DFT results

r2SCAN-D4//ωB97X-D3(BJ) run on gas-phase electron-impact dissociative ionization WOS + e⁻ → S⁺ + WO + 2e⁻ (remark: not checked against measurements; a ground state's spin is unsure) finished: thermochemical reaction threshold ΔE(0 K) = 15.78 eV
PBE0-D3(BJ)//ωB97X-D3(BJ) run on electron-induced heterolytic dissociation MnBr(CO)₅ → MnBr(CO)₄⁻ + CO⁺ in the gas phase (remark: not checked against measurements) finished: thermochemical reaction threshold ΔE(0 K) = 12.77 eV
PBE0-D3(BJ)//ωB97X-D3(BJ) run on gas-phase ion-pair formation e⁻ + Mo(NtBu)Cl2 → MoCl2⁻ + NtBu⁺ (rearranged) + e⁻ (remark: not checked against measurements) finished: thermochemical reaction threshold ΔE(0 K) = 8.33 eV
CCSD(T)//ωB97X-D3(BJ) run on dissociation of an isolated ZnClI molecule into ZnCl and I⁻ upon capture of a free electron (remark: not checked against measurements) finished: thermochemical reaction threshold ΔE(0 K) = 0.36 eV